Within r²SCAN+D3(BJ), C5H9NO6S in #2 (uniaxially strained by +3% along [001], zero transverse strain) (remark: doubtful) is found to have a directional harmonic mean hole mass ⟨1/mh*⟩⁻¹ of 4.662 m_0.
Within DFT (PBEsol), GaBN2 in P3m1 (+1% biaxial strain in the (0001) plane) is found to have a static dielectric constant ε0 of 10.9.
Within r²SCAN+rVV10, ordered MoTe1.75Se0.25 in #8 ((100) plane strained biaxially by -3.6%, remaining dimensions unchanged) is found to have a mean nearest-neighbor separation of 2.653 Å, a minimum distance from Te to its nearest neighbors of 2.693 Å and a longest center-to-vertex distance in the Te coordination polyhedron of 2.706 Å.
In2Ga2Al3Sb7 in #160 was studied in DFT (PBEsol), where its ΔEf equals -0.09 eV/atom.
Within DFT (PBEsol), Ni2Fe2Co2Pd in #6 (ordered, space group Pm, 46% unlike pairs) is found to have a ΔEf of 0.07 eV/atom.
Cu2ZnGeSe4 in Pmn21 (+1.6% biaxial strain in the (100) plane) was studied in vdW-DF2, where its E(ε) − E(0) equals 3.357 meV/atom and its average in-plane stress (tensile positive) equals 1.350 GPa.
Within DFT-LDA, In2AlN3 in #8 is found to have an electron band mass of 0.10 m_0.
Within vdW-DF, ZrO2 in #137 is found to have an electron band mass of 0.84 m_0.